At the PBEsol level, S at the N position in TiMoCN (P63mc) (1 out of 8) shows a density of electronic states g(E) within roughly 0.4 eV on either side of the Fermi level of 0.627 states/eV per atom, a DOS spin polarization near EF of 1.76 %, a total spin moment ms of the cell of 4.692 μ_B and a maximum site-projected spin moment of 0.359 μ_B.

At the PBEsol level, a neutral La vacancy (site 2 of 5) in La12AgAl3 (P4/mmm) (supercell of 32 atoms) shows a density of electronic states g(E) within roughly 0.4 eV on either side of the Fermi level of 1.255 states/eV per atom.

At the PBEsol level, a neutral Yb-on-Hg antisite in YbHg (Pm-3m) (32-atom cell) (remark: doubtful: the average over energy may be far from the value at the Fermi level itself, and can even change the other way) shows a density of electronic states g(E) within roughly 0.4 eV on either side of the Fermi level of 5.112 states/eV per atom.

According to r2SCAN+SOC, a neutral Al vacancy in Ca2LaAlN (P4/mmm) (30-atom cell) has a density of electronic states g(E) within roughly 0.4 eV on either side of the Fermi level of 0.593 states/eV per atom.

At the HSE03 level, O substituting for N (site 1 of 3) in VW5N6 (P-6m2) (1 in 24) shows a density of electronic states g(E) within roughly 0.4 eV on either side of the Fermi level of 0.395 states/eV per atom.

At the r2SCAN+rVV10+SOC level, K at the Ta position (6-fold site) in tantalum nitride (TaN) (P-62m) (1 out of 18) shows a density of electronic states g(E) within roughly 0.4 eV on either side of the Fermi level of 0.178 states/eV per atom.

At the r2SCAN+rVV10 level, a neutral Co antisite on the Pt site (next to 6 Co, 2 Pt and 4 Ta) in TiTaCo4Pt2 (Pmm2) (supercell of 32 atoms) (remark: doubtful) shows a density of electronic states g(E) within roughly 0.4 eV on either side of the Fermi level of 0.473 states/eV per atom, a DOS spin polarization near EF of -73.19 %, a total spin moment ms of the cell of 12.04 μ_B and a maximum site-projected spin moment of 1.642 μ_B.

According to SOGGA, Zr4Au2ZnHg (Cmmm) has a density of electronic states g(E) within roughly 0.4 eV on either side of the Fermi level of 0.940 states/eV per atom.

According to PBEsol, Cd at the Al position in TiFe2Al (P4/mmm) (25% Cd doping) has a density of electronic states g(E) within roughly 0.4 eV on either side of the Fermi level of 0.907 states/eV per atom, a total spin moment ms of the cell of 4.123 μ_B and a maximum site-projected spin moment of 0.688 μ_B.

At the PBEsol level, a neutral As vacancy (5-fold site) in HfZrGe2As2 (P4mm) (supercell of 24 atoms) shows a density of electronic states g(E) within roughly 0.4 eV on either side of the Fermi level of 0.394 states/eV per atom.

According to HISS, Ni at the Mn position in TiMo2Mn (F-43m) (1 out of 8) has a density of electronic states g(E) within roughly 0.4 eV on either side of the Fermi level of 0.561 states/eV per atom.

At the r2SCAN+rVV10 level, Bi substituting for W in WPt2 (Immm) (1 in 9) shows a density of electronic states g(E) within roughly 0.4 eV on either side of the Fermi level of 0.500 states/eV per atom.

At the r2SCAN+SOC level, a neutral Au vacancy (next to 9 Au and 1 Cu) in SrAu11Cu (P-1) (26-atom cell) (remark: doubtful) shows a density of electronic states g(E) within roughly 0.4 eV on either side of the Fermi level of 0.267 states/eV per atom.

According to PBEsol, Sb substituting for Al (site 1 of 3) in TiAl2 (Cmmm) (1 in 24) has a density of electronic states g(E) within roughly 0.4 eV on either side of the Fermi level of 0.478 states/eV per atom.

According to HSE06, V6WMo (Amm2) has a density of electronic states g(E) within roughly 0.4 eV on either side of the Fermi level of 1.000 states/eV per atom.

At the r2SCAN level, a neutral Pd antisite on the Pt site in BaPt4Pd8 (C2/m) (supercell of 26 atoms) shows a density of electronic states g(E) within roughly 0.4 eV on either side of the Fermi level of 1.157 states/eV per atom.

At the HSE06 level, Re at the Pd position (site 2 of 2) in TiAl3-type TaPd3 (16.7% Re doping) shows a density of electronic states g(E) within roughly 0.4 eV on either side of the Fermi level of 0.603 states/eV per atom.

At the LDA level, As at the Si position (site 2 of 2) in magnesium silicide (Mg2Si) (P-62m) (1 out of 18) shows a density of electronic states g(E) within roughly 0.4 eV on either side of the Fermi level of 0.237 states/eV per atom.

According to PBEsol, Ag16Al15Sn (R3m) (remark: doubtful) has a density of electronic states g(E) within roughly 0.4 eV on either side of the Fermi level of 0.285 states/eV per atom.

At the r2SCAN+D3(BJ) level, a neutral N vacancy (next to 1 Al and 5 Ta) in Ta2MoAlN2 (P4/nmm) (supercell of 48 atoms) shows a density of electronic states g(E) within roughly 0.4 eV on either side of the Fermi level of 0.320 states/eV per atom.

At the PBEsol level, La6Ni4N6SbP3 (Amm2) shows a density of electronic states g(E) within roughly 0.4 eV on either side of the Fermi level of 0.336 states/eV per atom and an energy of mixing ΔE_mix (reference states: La3Ni2N3P2 and La3Ni2N3Sb2, both in space group I4/mmm) of 14.09 meV atom⁻¹.

At the HSE06 level, a neutral Ni vacancy (site 1 of 4) in Sc3Ni8In (R3m) (supercell of 36 atoms) shows a density of electronic states g(E) within roughly 0.4 eV on either side of the Fermi level of 0.515 states/eV per atom.

According to LDA, Sn at the Bi position in Zr4Bi3 (I-43d) (1 out of 12) has a density of electronic states g(E) within roughly 0.4 eV on either side of the Fermi level of 0.815 states/eV per atom.

According to r2SCAN, P at the N position in Sr4In2N (I41/amd) (1 out of 4) has a density of electronic states g(E) within roughly 0.4 eV on either side of the Fermi level of 0.465 states/eV per atom.

According to WC, Sn3Ge5 (Cm) has a density of electronic states g(E) within roughly 0.4 eV on either side of the Fermi level of 0.088 states/eV per atom.

According to PBEsol, a neutral Rh vacancy in VRh3 (P63/mmc) (supercell of 24 atoms) has a density of electronic states g(E) within roughly 0.4 eV on either side of the Fermi level of 0.839 states/eV per atom.

At the r2SCAN level, Pb substituting for Sn in PtCuZn3Sn2 (P63/mmc) (1 in 12) shows a density of electronic states g(E) within roughly 0.4 eV on either side of the Fermi level of 0.252 states/eV per atom.

At the HSE06 level, Hf at the Zr position in Mg2ZrIr3 (P2/m) (1 out of 8) shows a density of electronic states g(E) within roughly 0.4 eV on either side of the Fermi level of 0.242 states/eV per atom.

According to PBEsol, Lu substituting for Sc in LaScP (I4/mmm) (1 in 10) has a density of electronic states g(E) within roughly 0.4 eV on either side of the Fermi level of 1.199 states/eV per atom.

At the r2SCAN level, La2Ni4AgP3 (P-4m2) shows a density of electronic states g(E) within roughly 0.4 eV on either side of the Fermi level of 0.543 states/eV per atom.

At the r2SCAN level, Mo substituting for Ti (6-fold site) in Ti3NiGe2Si2 (Pm) (1 in 12) shows a density of electronic states g(E) within roughly 0.4 eV on either side of the Fermi level of 0.520 states/eV per atom.

According to r2SCAN+SOC, V2MoRu (P4/mmm) has a density of electronic states g(E) within roughly 0.4 eV on either side of the Fermi level of 0.612 states/eV per atom.